| formula | space group | case | expt. | theory | remark | result |
|---|---|---|---|---|---|---|
| Co2Sn3(0001) slab | P63/mmc, no. 194 | 12.6-Å-thick slab | - | SevenNet-l3i5 (machine-learned potential) | - | surface energy 0.70 J/m² |
| Cs2TlMnCl6 | Fm-3m | neutral Tl-on-Cs antisite, 40-atom cell, from the pure elements | - | DFT (LDA) | doubtful: it includes the strain energy of another functional's geometry | formation energy 2.99 eV |
| Mg2B | P-3m1, no. 164 | - | - | PET-MAD-S 1.6 (machine-learned potential) | - | bulk modulus 60 GPa |
| TaMo6 | R-3m, no. 166 | - | - | DFT (r2SCAN) | - | formation energy -0.08 eV per atom |
| VRh4Pt4(110) slab | I4/mmm, no. 139 | 17.3-Å-thick slab | - | EV93 | - | density of states within about 0.2 eV of the Fermi level 0.953 states/eV per atom |
| AgTeF6 | P-31c | Bi substituting for Te, 1 in 4 | - | DFT-PBEsol | - | lattice constant a 5.710 Å; lattice constant c 10.45 Å; mean distance from the doped site to its 6 nearest neighbours 2.102 Å; change in volume per atom -0.904 % |
| tetracobalt nitride | Pm-3m, no. 221 | Sb_Co center (12-fold site), 1-in-28 replacement | - | PBEsol+DMFT | - | largest lasting moment of a d shell in the paramagnet 1.754 μB; largest instantaneous moment of a d shell 1.928 μB |
| Ir2SnPb | Amm2, no. 38 | - | - | DFT-PBEsol | - | density of states within about 0.4 eV of the Fermi level 0.479 states/eV per atom; energy of mixing from IrSn and IrPb in the P63/mmc structure 4.990 meV/atom |
| NbW2SnS8 | P3m1, no. 156 | neutral V_W center (site 2 of 2), supercell of 36 atoms | - | DFT (r2SCAN) | - | density of states within about 0.4 eV of the Fermi level 0.248 states/eV per atom |
| HfZrAg | P4/nmm, no. 129 | Pb_Ag center, 1-in-8 replacement | - | DFT (r2SCAN) | - | density of states within about 0.4 eV of the Fermi level 0.851 states/eV per atom |
| Fe3PtPdNi7 | Pmm2 | - | - | DFT (r2SCAN) | - | density of states within about 0.4 eV of the Fermi level 0.625 states/eV per atom; spin polarisation near the Fermi level -57.54 %; largest spin moment on one atom 3.353 μB |
| ScFe2Pt9 | P4/mmm, no. 123 | - | - | hybrid DFT (HSE06) | not the ground state | density of states within about 0.4 eV of the Fermi level 0.360 states/eV per atom; spin polarisation near the Fermi level -6.40 %; shear modulus (Hill average) 109.9 GPa; Young's modulus (Hill average) 285.8 GPa; elastic constant C11 337.4 GPa; elastic constant C12 189.7 GPa |
| Mn15FeAl16 | Fm-3m | - | - | DFT-PBEsol | - | lattice constant a 11.65 Å |
| CsCl-type iron monosilicide | - | - | - | PBEsol+DMFT | - | largest lasting moment of a d shell in the paramagnet 0.116 μB; largest instantaneous moment of a d shell 1.553 μB |
| ScIn2CrO6 | R3 | - | - | DFT (r2SCAN) | - | lattice constant a 5.330 Å; lattice constant c 14.17 Å |
| Ca2Pt2Cd | - | (010)-oriented film, thickness ~9 Å, Au replacing the outermost Pt atoms | - | hybrid DFT (HSE06) | - | work function 3.76 eV |
| lead dioxide(001) slab | Pnma, no. 62 | 8.5-Å-thick slab | - | DFT (r2SCAN) | - | mean distance to the nearest neighbour 2.110 Å; distance between the film's outermost nuclei 9.354 Å; shortest distance between two atoms 2.002 Å |
| tolovkite (IrSbS) | P213 | F substituting for S, 1 in 8 | - | DFT (LDA) | doubtful | net spin moment of the cell 0.003 μB; largest spin moment on one atom 0.001 μB |
| TaNi5 | Cmmm | (100) surface, 3.6 Å film | - | hybrid DFT (HSE06) | - | density of states within about 0.2 eV of the Fermi level 0.556 states/eV per atom |
| GaB4P5 | Imm2, no. 44 | Ge_B center (site 1 of 2), 1-in-12 replacement | - | DFT (LDA) | doubtful: it includes the strain energy of another functional's geometry | substitution energy 1.92 eV |
| Ti4IrAu | P4/mmm | - | - | HSEsol | - | density of states within about 0.2 eV of the Fermi level 0.328 states/eV per atom |
| MgPtSn | F-43m, no. 216 | - | - | DFT (r2SCAN) | - | lattice constant a 6.297 Å |
| 16H polytype of cadmium iodide | P63mc, no. 186 | two-dimensional crystal, 2 ML | bulk CdI2 (hexagonal): band gap 3.47 eV | HSE06+D3 | - | calculated band gap 3.41 eV |
| YScAs(101) slab | P4/nmm, no. 129 | 3.6-Å-thick slab | - | PET-OMAD-S (machine-learned potential) | - | surface energy 1.16 J/m² |